compound  symmetry  functional  theoretical band gap [eV]
RbClO4  I41/amd  HSE06 hybrid DFT  7.6